Relaxed structures from a DFT study of interstitial O near the interface of amorphous HfO2 on amorphous In3GaZn2O8

They can include metastable forms and reference structures, such as a clean host or a free molecule. Learned potentials proposed many of the starting structures, and made any amorphous part.

A periodic cell (Ga10Hf40In30O161Zn20), relaxed in r2SCAN:
261
Lattice="11 0 0 0 11 0 0 0 26.6804" pbc="T T T"
O 4.317 5.708 0.323
In 1.718 9.238 0.291
O 5.077 10.972 0.493
Ga 0.826 4.075 0.742
O 3.469 8.237 0.739
In 9.608 1.82 0.941
O 10.471 5.346 0.871
Zn 5.027 1.835 1.047
O 0.411 7.719 1.084
O 6.95 5.231 1.421
Zn 6.884 7.322 1.396
O 8.823 7.27 1.498
O 7.418 9.635 1.457
In 9.614 9.398 1.679
O 0.541 2.609 1.897
In 4.92 9.461 1.937
In 1.84 0.941 2.046
O 1.892 5.034 2.039
O 0.743 10.138 1.98
In 3.632 6.472 2.1
Zn 7.246 0.369 2.31
In 8.85 5.217 2.279
O 3.533 2.172 2.39
Zn 5.871 4.055 2.446
Ga 0.696 6.482 2.446
O 9.267 0.362 2.491
O 6.309 2.183 2.58
O 9.081 3.147 2.739
O 5.383 7.554 2.766
O 3.226 10.445 2.918
Zn 2.99 3.771 3.343
O 2.112 7.314 3.331
O 4.564 4.984 3.478
O 10.029 8.528 3.575
O 5.847 10.617 3.572
O 10.514 5.728 3.662
Zn 4.393 0.92 3.756
In 1.815 9.262 3.843
In 10.983 3.506 3.949
Zn 7.708 2.4 3.962
O 0.791 1.406 4.219
O 7.852 5.502 4.211
In 10.015 0.388 4.535
O 10.759 9.412 4.474
In 5.728 6.503 4.675
O 1.875 3.847 4.918
In 9.152 7.11 4.85
O 8.03 0.66 4.955
O 7.233 7.958 5.032
O 3.6 1.348 5.423
In 6.708 9.871 5.356
O 9.765 3.573 5.637
O 7.01 3.006 5.678
O 3.884 6.859 5.796
Ga 8.034 4.544 5.854
O 2.023 9.185 5.92
In 1.639 1.485 6.196
In 2.629 5.235 6.294
O 6.287 5.395 6.362
O 4.828 9.682 6.42
O 10.812 0.207 6.522
O 9.892 7.986 6.564
Ga 3.493 8.404 6.706
Ga 4.276 0.399 6.86
Zn 5.467 3.517 6.907
Zn 0.326 9.266 6.868
In 7.645 1.394 6.991
O 7.54 10.325 7.226
O 8.849 5.409 7.308
O 5.586 1.527 7.448
O 0.989 5.6 7.455
O 3.794 4.147 7.569
In 10.541 4.034 7.672
O 2.743 0.436 7.848
O 0.895 2.409 7.941
Ga 9.126 7.127 7.954
O 9.084 2.335 8.098
Zn 6.434 6.025 8.143
O 3.041 8.084 8.502
In 10.398 0.615 8.557
O 7.519 7.571 8.75
O 6.377 4.04 8.796
O 0.545 9.747 8.832
Zn 1.388 6.696 9.016
In 7.051 9.706 9.126
O 10.377 7.028 9.289
Zn 2.139 2.083 9.39
In 2.643 9.978 9.443
Zn 5.425 1.293 9.452
In 4.373 4.441 9.611
O 4.927 10.378 9.606
O 7.3 1.131 9.721
O 9.106 10.033 9.734
In 8.027 3.321 9.789
O 10.016 4.274 9.789
O 5.345 6.379 9.765
O 4.023 2.441 9.931
O 2.682 5.65 10.196
Ga 10.537 8.802 10.263
O 10.468 1.244 10.509
In 3.755 7.385 10.638
O 2.299 0.536 10.735
O 1.279 7.911 10.734
Ga 9.774 5.928 10.8
In 6.988 7.068 11.063
O 6.592 9.092 11.148
O 1.662 3.03 11.186
O 7.985 5.263 11.184
In 8.597 0.555 11.266
O 9.142 7.677 11.338
In 10.624 3.068 11.629
O 3.471 9.164 11.591
Ga 5.102 10.13 11.591
O 8.508 2.687 11.785
Zn 0.779 0.394 11.873
In 3.562 1.955 11.971
O 4.058 4.099 12.084
In 2.05 4.865 12.087
O 10.832 9.697 12.065
O 5.421 0.898 12.231
O 10.867 5.258 12.168
O 5.249 6.829 12.462
In 1.376 8.346 12.789
Zn 8.089 4.235 12.922
O 8.065 10.678 13.033
In 9.134 8.793 13.117
O 10.794 1.504 13.154
Ga 4.986 5.167 13.222
O 2.262 6.491 13.437
O 2.584 0.986 13.563
O 5.182 9.858 13.657
O 6.404 4.16 13.76
O 1.21 3.901 13.933
O 10.688 7.564 13.918
O 7.671 7.652 13.994
Zn 5.813 8.033 13.955
Hf 6.353 0.421 14.207
O 9.264 4.631 14.396
Hf 0.071 5.649 14.385
Zn 3.371 10.373 14.359
Zn 9.77 0.713 14.694
Hf 1.167 2.041 14.693
O 2.247 8.777 14.704
O 4.326 5.321 14.972
O 5.205 1.949 15.057
O 8.064 0.431 15.392
Hf 3.11 6.968 15.383
O 0.467 10.937 15.375
Zn 8.299 6.725 15.52
O 10.418 2.416 15.68
Hf 5.828 3.916 15.731
O 4.878 7.983 15.663
O 1.517 5.839 15.947
O 2.459 2.408 16.216
O 5.824 10.772 16.157
O 7.497 2.82 16.341
O 10.021 5.989 16.253
O 3.095 10.757 16.301
Hf 9.265 3.9 16.4
O 6.964 5.463 16.353
Hf 1.353 9.746 16.662
Hf 4.336 1.243 16.825
O 7.639 7.959 17.014
Hf 5.802 8.942 17.183
Hf 7.784 0.94 17.314
O 4.683 3.418 17.317
O 2.501 7.841 17.315
O 10.797 8.31 17.377
O 0.107 4.108 17.605
O 9.476 10.696 17.649
Hf 0.626 6.439 17.695
Hf 1.988 3.33 17.907
O 8.614 4.654 18.196
O 5.934 1.287 18.298
O 9.211 2.073 18.275
Hf 7.072 6.027 18.325
Hf 9.026 8.822 18.316
O 5.299 7.391 18.41
O 4.487 9.899 18.524
O 7.217 10.039 18.507
O 1.28 10.675 18.473
O 3.353 1.906 18.665
O 2.173 5.171 18.748
O 0.878 2.135 19.123
Hf 10.468 0.562 19.235
O 5.971 4.83 19.335
Hf 3.58 8.145 19.337
Hf 5.231 3.013 19.422
Hf 10.024 3.672 19.43
O 10.658 5.864 19.514
O 8.336 7.197 19.473
O 1.454 7.706 19.73
O 9.996 9.49 19.989
Hf 5.897 10.704 20.028
Hf 2.493 0.669 20.067
O 6.809 2.437 20.496
O 4.505 1.032 20.716
O 9.811 1.937 20.718
O 8.684 4.503 20.714
Hf 1.507 5.771 20.651
O 3.606 6.596 20.655
O 2.71 9.694 20.712
O 5.093 9.047 20.916
O 0.634 0.177 21.005
O 0.464 3.988 21.045
O 4.269 3.688 21.121
Hf 9.277 6.344 21.131
Hf 0.69 9.07 21.179
O 7.332 10.664 21.382
O 2.291 1.92 21.703
O 0.083 6.975 21.887
Hf 7.482 3.471 21.987
Hf 0.312 2.138 22.079
O 8.014 7.607 22.089
Hf 4.383 5.487 22.193
O 6.394 5.188 22.378
O 2.251 5.63 22.538
Hf 4.136 2.142 22.635
Hf 3.898 9.121 22.57
Hf 8.188 9.522 22.663
O 1.95 8.558 22.808
O 10.204 9.394 22.789
O 4.164 0.022 23.108
O 8.84 5.343 23.066
O 6.178 2.35 23.248
O 8.884 2.594 23.276
O 4.788 7.35 23.27
O 4.024 4.044 23.607
O 0.598 0.657 23.736
O 0.432 3.232 23.813
Hf 7.241 6.569 23.787
Hf 1.339 6.866 23.822
O 7.244 8.634 24.263
O 8.6 10.902 24.26
Hf 9.717 4.183 24.531
O 3.204 1.837 24.559
Hf 7.512 1.691 24.671
Hf 10.505 10.226 24.682
O 6.113 0.18 24.904
O 10.92 5.887 24.879
O 3.737 9.179 24.855
O 5.739 5.775 24.997
O 2.787 6.287 25.052
Hf 4.104 0.103 25.248
O 0.584 8.495 25.238
Hf 1.164 1.869 25.283
O 8.044 3.481 25.501
O 8.385 6.225 25.466
Hf 3.846 4.286 25.578
Hf 4.466 7.359 25.582
Hf 7.248 9.88 26.06
O 10.835 0.519 26.224
O 10.592 3.085 26.178
O 9.268 9.12 26.19
O 5.284 3.118 26.341
O 2.155 3.505 26.284
Zn 6.745 4.658 26.279
Hf 10.013 7.071 26.335
O 2.379 0.3 26.516
O 7.913 0.941 26.647
O 6.018 8.27 26.571

A periodic cell (Ga10Hf40In30O161Zn20), relaxed in r2SCAN:
261
Lattice="11 0 0 0 11 0 0 0 26.6804" pbc="T T T"
In 1.798 9.126 0.15
O 4.356 5.697 0.328
O 4.369 0.24 0.666
O 3.551 8.237 0.716
Ga 0.855 4.034 0.763
O 10.505 5.397 0.914
In 9.661 1.829 0.958
Zn 5.223 1.914 1.071
O 0.31 7.811 1.141
Zn 6.588 7.09 1.294
O 6.853 9.854 1.281
O 6.952 5.109 1.443
O 8.575 7.156 1.405
In 2.258 0.923 1.703
O 0.707 2.474 1.845
In 10.045 9.568 1.754
O 1.022 10.228 1.828
O 1.909 5.047 2.002
In 4.884 9.579 2.009
In 3.645 6.481 2.112
Zn 7.283 0.363 2.36
In 8.853 5.164 2.356
Ga 0.711 6.469 2.419
O 9.262 0.351 2.482
O 3.699 2.264 2.482
O 6.531 2.257 2.513
O 8.759 8.1 2.503
Zn 5.888 4.048 2.642
O 9.241 3.141 2.769
O 5.366 7.598 2.77
O 3.243 10.46 3.1
O 2.113 7.366 3.254
Zn 2.997 3.807 3.355
O 4.57 5.047 3.532
O 10.458 5.933 3.637
O 5.852 10.747 3.665
In 1.709 9.289 3.843
Zn 4.335 0.951 3.897
Zn 7.831 2.405 3.997
In 0.029 3.391 4.009
O 10.557 9.221 3.996
O 7.831 5.61 4.188
O 0.673 1.387 4.387
In 10.025 0.156 4.605
In 9.249 7.484 4.585
In 5.772 6.599 4.691
O 1.851 3.998 4.849
O 8.087 0.691 4.983
O 7.275 8.056 5.096
In 6.675 9.945 5.417
O 3.537 1.427 5.532
O 9.779 3.713 5.639
O 7.06 3.09 5.654
Ga 8.071 4.681 5.827
O 3.877 6.931 5.776
O 1.95 9.21 5.918
In 1.569 1.331 6.291
In 2.629 5.294 6.279
O 6.292 5.46 6.356
O 9.909 7.987 6.506
O 4.791 9.739 6.459
O 10.746 0.075 6.608
Ga 3.455 8.457 6.701
Ga 4.271 0.459 6.929
Zn 5.49 3.584 6.864
In 7.652 1.473 6.98
Zn 0.336 9.192 6.996
O 7.534 10.404 7.26
O 8.778 5.377 7.432
O 5.596 1.593 7.45
O 3.811 4.198 7.529
O 0.999 5.6 7.477
In 10.541 4.046 7.678
O 2.731 0.403 7.908
Ga 9.119 7.134 7.89
O 0.859 2.376 7.97
O 9.096 2.354 8.111
Zn 6.477 6.032 8.153
O 3.011 8.1 8.498
In 10.33 0.592 8.606
O 7.531 7.614 8.735
O 6.368 4.05 8.797
O 0.545 9.746 8.912
Zn 1.378 6.703 9.029
In 7.044 9.724 9.133
O 10.357 7.057 9.262
Zn 2.102 2.08 9.423
Zn 5.439 1.344 9.465
In 2.645 9.97 9.5
In 4.365 4.449 9.569
O 4.941 10.421 9.614
O 7.305 1.183 9.745
In 8.036 3.357 9.785
O 10.042 4.279 9.81
O 5.348 6.39 9.756
O 9.087 10.049 9.768
O 3.999 2.457 9.928
O 2.686 5.644 10.194
Ga 10.517 8.793 10.289
O 10.455 1.249 10.541
In 3.759 7.372 10.646
O 2.296 0.544 10.775
Ga 9.784 5.939 10.783
O 1.256 7.868 10.771
In 6.988 7.078 11.041
O 1.648 3.032 11.206
O 7.989 5.278 11.172
O 6.582 9.094 11.154
In 8.574 0.587 11.293
O 9.145 7.682 11.346
In 10.614 3.08 11.649
O 3.469 9.167 11.566
Ga 5.099 10.143 11.585
O 8.504 2.715 11.797
Zn 0.761 0.392 11.888
In 3.556 1.965 11.98
O 4.037 4.096 12.107
In 2.04 4.874 12.085
O 10.826 9.692 12.09
O 5.417 0.905 12.242
O 10.86 5.277 12.181
O 5.238 6.825 12.457
In 1.353 8.332 12.81
Zn 8.08 4.263 12.916
O 8.041 10.673 13.037
In 9.121 8.795 13.127
O 10.777 1.501 13.171
Ga 4.976 5.167 13.225
O 2.26 6.487 13.452
O 2.582 0.994 13.582
O 5.162 9.855 13.652
O 6.399 4.164 13.757
O 1.193 3.9 13.937
O 10.669 7.564 13.947
Zn 5.8 8.032 13.942
O 7.658 7.651 13.996
Hf 6.343 0.409 14.205
O 9.249 4.635 14.403
Hf 0.057 5.643 14.392
Zn 3.357 10.372 14.361
Zn 9.762 0.711 14.71
Hf 1.157 2.043 14.693
O 2.238 8.771 14.716
O 4.324 5.313 14.983
O 5.197 1.942 15.053
O 8.057 0.402 15.397
Hf 3.105 6.953 15.388
O 0.458 10.932 15.383
Zn 8.292 6.713 15.512
O 10.406 2.413 15.689
Hf 5.824 3.901 15.722
O 4.871 7.976 15.655
O 1.506 5.828 15.952
O 2.453 2.407 16.217
O 5.811 10.76 16.154
O 7.489 2.796 16.337
O 10.007 5.976 16.27
O 3.084 10.749 16.308
Hf 9.246 3.891 16.403
O 6.976 5.436 16.351
Hf 1.344 9.729 16.652
Hf 4.327 1.236 16.817
O 7.627 7.94 17.011
Hf 5.792 8.929 17.176
Hf 7.775 0.916 17.311
O 4.69 3.406 17.316
O 2.501 7.825 17.322
O 10.791 8.294 17.378
O 0.091 4.091 17.612
O 9.47 10.668 17.647
Hf 0.611 6.422 17.696
Hf 1.969 3.31 17.909
O 8.594 4.62 18.213
O 5.925 1.268 18.293
O 9.199 2.043 18.278
Hf 7.057 6.008 18.32
Hf 9.016 8.794 18.312
O 5.288 7.369 18.398
O 4.477 9.877 18.525
O 7.208 10.019 18.498
O 1.272 10.644 18.473
O 3.343 1.894 18.659
O 2.169 5.153 18.741
O 0.863 2.102 19.116
Hf 10.458 0.53 19.229
O 5.962 4.816 19.346
Hf 3.568 8.122 19.318
Hf 5.225 2.995 19.408
Hf 10.007 3.641 19.429
O 10.646 5.839 19.514
O 8.332 7.162 19.459
O 1.44 7.681 19.727
Hf 2.489 0.637 20.047
O 9.973 9.456 20.003
Hf 5.895 10.689 20.021
O 6.792 2.405 20.498
Hf 1.503 5.742 20.637
O 4.495 1.008 20.702
O 9.797 1.901 20.716
O 8.689 4.457 20.749
O 3.603 6.585 20.65
O 2.712 9.664 20.712
O 5.107 9.031 20.915
O 0.629 0.143 20.991
O 0.467 3.959 21.024
O 4.253 3.664 21.102
Hf 9.27 6.309 21.125
Hf 0.691 9.043 21.177
O 7.346 10.662 21.355
O 2.284 1.881 21.684
O 0.079 6.941 21.889
Hf 7.466 3.413 22
O 8 7.576 22.05
Hf 0.306 2.105 22.052
Hf 4.397 5.454 22.163
O 6.401 5.149 22.363
O 2.259 5.593 22.519
Hf 4.133 2.117 22.611
Hf 3.912 9.094 22.557
Hf 8.221 9.492 22.598
O 1.958 8.524 22.804
O 10.224 9.377 22.793
O 8.835 5.354 23.088
O 4.211 10.989 23.1
O 6.16 2.277 23.263
O 8.865 2.56 23.296
O 4.812 7.326 23.268
O 4.021 4.024 23.58
O 0.531 0.66 23.694
O 0.415 3.23 23.776
Hf 7.223 6.554 23.785
Hf 1.343 6.822 23.785
O 7.278 8.623 24.183
O 8.56 10.859 24.266
O 3.174 1.835 24.5
Hf 9.708 4.163 24.508
Hf 7.485 1.677 24.744
Hf 10.484 10.245 24.685
O 10.924 5.866 24.872
O 3.717 9.151 24.852
O 5.728 5.692 24.96
O 2.779 6.252 25.048
Hf 4.034 0.115 25.224
O 6.063 0.15 25.164
Hf 1.117 1.889 25.238
O 0.535 8.438 25.214
O 8.043 3.501 25.474
O 8.388 6.283 25.487
Hf 4.477 7.331 25.545
Hf 3.872 4.263 25.55
Hf 7.325 9.778 26.017
O 2.147 0.171 26.171
O 10.713 0.596 26.168
O 5.323 3.063 26.232
O 10.609 3.16 26.191
O 2.196 3.451 26.288
Zn 6.714 4.599 26.292
Hf 10.045 7.058 26.292
O 9.315 9.145 26.332
O 6.143 8.091 26.381
O 7.956 1.004 26.659

A periodic cell (Ga10Hf40In30O161Zn20), relaxed in r2SCAN:
261
Lattice="11 0 0 0 11 0 0 0 26.6804" pbc="T T T"
In 1.798 9.125 0.149
O 4.357 5.696 0.327
O 4.366 0.242 0.665
O 3.551 8.236 0.716
Ga 0.855 4.033 0.763
O 10.506 5.396 0.914
In 9.662 1.828 0.958
Zn 5.226 1.912 1.069
O 0.311 7.81 1.14
Zn 6.588 7.088 1.293
O 6.851 9.857 1.28
O 6.952 5.108 1.443
O 8.574 7.155 1.405
In 2.26 0.921 1.702
O 0.709 2.471 1.842
In 10.046 9.567 1.752
O 1.024 10.227 1.827
O 1.909 5.046 2.002
In 4.883 9.578 2.008
In 3.645 6.479 2.111
Zn 7.284 0.36 2.364
In 8.853 5.163 2.355
Ga 0.71 6.467 2.417
O 9.263 0.35 2.482
O 3.701 2.264 2.482
O 6.532 2.256 2.513
O 8.759 8.1 2.502
Zn 5.886 4.046 2.641
O 9.243 3.14 2.769
O 5.366 7.598 2.769
O 3.244 10.459 3.1
O 2.113 7.364 3.252
Zn 2.998 3.806 3.356
O 4.57 5.047 3.531
O 10.458 5.932 3.637
O 5.852 10.746 3.666
In 1.71 9.287 3.842
Zn 4.337 0.95 3.897
Zn 7.832 2.405 3.996
In 0.029 3.393 4.01
O 10.558 9.221 3.995
O 7.832 5.61 4.188
O 0.673 1.389 4.387
In 10.027 0.156 4.605
In 9.249 7.484 4.584
In 5.772 6.598 4.69
O 1.851 3.998 4.85
O 8.088 0.691 4.981
O 7.275 8.056 5.095
In 6.675 9.944 5.417
O 3.537 1.428 5.531
O 9.779 3.714 5.639
O 7.06 3.09 5.653
Ga 8.071 4.681 5.827
O 3.877 6.931 5.775
O 1.95 9.208 5.918
In 1.569 1.332 6.291
In 2.629 5.295 6.28
O 6.292 5.46 6.356
O 9.909 7.988 6.505
O 4.791 9.739 6.459
O 10.747 0.075 6.607
Ga 3.456 8.457 6.701
Ga 4.271 0.46 6.928
Zn 5.49 3.584 6.864
In 7.652 1.473 6.979
Zn 0.336 9.192 6.996
O 7.535 10.405 7.26
O 5.597 1.593 7.45
O 8.778 5.378 7.432
O 3.811 4.198 7.529
O 0.999 5.601 7.477
In 10.54 4.047 7.678
O 2.731 0.403 7.907
Ga 9.119 7.135 7.889
O 0.859 2.376 7.97
O 9.096 2.353 8.11
Zn 6.477 6.031 8.153
O 3.011 8.1 8.498
In 10.33 0.592 8.605
O 7.53 7.615 8.734
O 6.368 4.049 8.796
O 0.545 9.746 8.911
Zn 1.378 6.703 9.03
In 7.044 9.725 9.133
O 10.356 7.057 9.262
Zn 2.101 2.081 9.423
Zn 5.44 1.344 9.465
In 2.645 9.97 9.499
In 4.365 4.449 9.569
O 4.941 10.421 9.613
O 7.305 1.182 9.745
In 8.036 3.357 9.785
O 10.041 4.279 9.81
O 5.349 6.39 9.756
O 9.087 10.049 9.768
O 3.999 2.456 9.927
O 2.686 5.645 10.194
Ga 10.516 8.792 10.289
O 10.456 1.249 10.541
In 3.76 7.372 10.646
O 2.296 0.544 10.775
Ga 9.784 5.939 10.783
O 1.255 7.867 10.771
In 6.988 7.077 11.041
O 1.648 3.032 11.206
O 7.989 5.278 11.171
O 6.581 9.094 11.153
In 8.575 0.587 11.293
O 9.144 7.682 11.346
In 10.614 3.08 11.649
O 3.468 9.166 11.565
Ga 5.099 10.143 11.585
O 8.504 2.715 11.797
Zn 0.762 0.392 11.888
In 3.556 1.965 11.979
O 4.037 4.096 12.107
In 2.04 4.875 12.084
O 10.825 9.692 12.09
O 5.417 0.905 12.241
O 10.86 5.277 12.181
O 5.238 6.825 12.456
In 1.353 8.332 12.809
Zn 8.08 4.264 12.916
O 8.04 10.673 13.036
In 9.121 8.795 13.127
O 10.777 1.501 13.171
Ga 4.976 5.167 13.224
O 2.26 6.487 13.452
O 2.581 0.994 13.581
O 5.161 9.855 13.651
O 6.398 4.163 13.756
O 1.192 3.9 13.937
O 10.669 7.564 13.947
Zn 5.8 8.032 13.941
O 7.658 7.651 13.996
Hf 6.343 0.409 14.205
O 9.248 4.636 14.403
Hf 0.057 5.643 14.392
Zn 3.356 10.372 14.361
Zn 9.762 0.711 14.711
Hf 1.156 2.043 14.692
O 2.237 8.771 14.716
O 4.324 5.313 14.982
O 5.197 1.942 15.052
O 8.057 0.402 15.396
Hf 3.105 6.952 15.388
O 0.458 10.932 15.383
Zn 8.292 6.713 15.511
O 10.405 2.413 15.689
Hf 5.824 3.9 15.721
O 4.871 7.975 15.654
O 1.505 5.828 15.952
O 2.453 2.407 16.217
O 5.81 10.759 16.153
O 7.488 2.796 16.336
O 10.007 5.976 16.27
O 3.084 10.749 16.307
Hf 9.245 3.891 16.403
O 6.977 5.435 16.351
Hf 1.344 9.729 16.652
Hf 4.327 1.235 16.817
O 7.626 7.939 17.011
Hf 5.792 8.928 17.176
Hf 7.775 0.916 17.311
O 4.69 3.405 17.316
O 2.501 7.824 17.322
O 10.791 8.293 17.378
O 0.091 4.09 17.612
O 9.469 10.667 17.647
Hf 0.611 6.421 17.696
Hf 1.968 3.309 17.908
O 8.594 4.619 18.213
O 5.925 1.267 18.292
O 9.199 2.042 18.278
Hf 7.057 6.008 18.319
Hf 9.016 8.793 18.312
O 5.288 7.369 18.397
O 4.477 9.876 18.524
O 7.208 10.019 18.498
O 1.272 10.643 18.472
O 3.343 1.894 18.658
O 2.169 5.152 18.741
O 0.862 2.101 19.116
Hf 10.457 0.53 19.228
O 5.962 4.816 19.346
Hf 3.568 8.121 19.317
Hf 5.225 2.994 19.407
Hf 10.007 3.64 19.429
O 10.646 5.838 19.514
O 8.332 7.161 19.459
O 1.44 7.68 19.726
Hf 2.489 0.636 20.047
O 9.973 9.455 20.003
Hf 5.896 10.689 20.021
O 6.792 2.403 20.497
Hf 1.502 5.741 20.637
O 3.603 6.584 20.65
O 4.495 1.008 20.701
O 9.797 1.9 20.716
O 8.689 4.456 20.749
O 2.712 9.663 20.712
O 5.107 9.03 20.915
O 0.63 0.142 20.99
O 0.467 3.958 21.023
O 4.253 3.663 21.102
Hf 9.27 6.308 21.124
Hf 0.691 9.042 21.177
O 7.346 10.662 21.354
O 2.284 1.879 21.684
O 0.079 6.94 21.889
Hf 7.466 3.411 21.999
O 7.999 7.575 22.05
Hf 0.306 2.104 22.051
Hf 4.397 5.453 22.163
O 6.401 5.147 22.363
O 2.259 5.592 22.519
Hf 4.133 2.116 22.61
Hf 3.912 9.093 22.557
Hf 8.22 9.491 22.598
O 1.958 8.523 22.803
O 10.223 9.377 22.793
O 8.835 5.354 23.088
O 4.211 10.988 23.1
O 6.16 2.276 23.263
O 8.865 2.559 23.296
O 4.812 7.324 23.266
O 4.021 4.023 23.579
O 0.53 0.66 23.693
O 0.416 3.229 23.775
Hf 7.224 6.554 23.783
Hf 1.343 6.821 23.785
O 7.277 8.623 24.183
O 8.559 10.858 24.266
O 3.175 1.835 24.5
Hf 9.709 4.161 24.507
Hf 7.485 1.677 24.744
Hf 10.484 10.244 24.685
O 3.719 9.149 24.85
O 10.924 5.865 24.872
O 5.728 5.692 24.96
O 2.779 6.251 25.049
Hf 4.033 0.114 25.222
O 6.063 0.15 25.165
Hf 1.117 1.887 25.237
O 0.533 8.437 25.213
O 8.044 3.5 25.474
Hf 3.873 4.261 25.55
O 8.388 6.282 25.487
Hf 4.478 7.33 25.544
Hf 7.324 9.778 26.016
O 2.146 0.167 26.166
O 10.713 0.595 26.167
O 5.325 3.062 26.232
O 10.61 3.16 26.191
O 2.196 3.449 26.288
Zn 6.716 4.599 26.291
Hf 10.045 7.057 26.291
O 9.314 9.144 26.332
O 6.143 8.091 26.381
O 7.956 1.004 26.658
